r²SCAN predicts that an O atom (bonded to 3 In and 1 Zn; 3.85 Å from the defect) at interstitial H (charge +1; as a hydroxyl; nearest metals In at 2.4 Å, In at 2.5 Å, In at 2.6 Å, In at 2.8 Å and In at 3.3 Å) in amorphous In-Zn mixed oxide with a molar In-to-Zn ratio of 5:1 (remark: not checked against measurements; a learned potential made the glass; without the cell's charged background, about 0.2 eV higher per unit of positive charge; with the core hole its sign may differ) has an initial-state O 1s binding-energy shift (relative to its element's mean in the defect-free film) of 0.53 eV and an initial-state O 1s binding-energy shift (relative to the same atom without the defect) of 0.26 eV.
r²SCAN predicts that an O atom (neighbours Ga at 1.86 Å (which has 5 O), Ga at 1.88 Å (4 O), In at 2.31 Å (4 O), In at 2.42 Å (6 O); 3.77 Å from the defect) at an O vacancy (charge 0; the missing O was bonded to 3 In and 1 Zn; nearest metals In at 1.7 Å, Zn at 1.7 Å, In at 2.3 Å, In at 2.6 Å and Ga at 3.6 Å) in amorphous InGaZnO4 (remark: not checked against measurements; a learned potential made the glass; with the core hole its sign may differ) has an initial-state O 1s binding-energy shift (relative to its element's mean in the defect-free film) of 0.28 eV and an initial-state O 1s binding-energy shift (relative to the same atom without the defect) of -0.32 eV.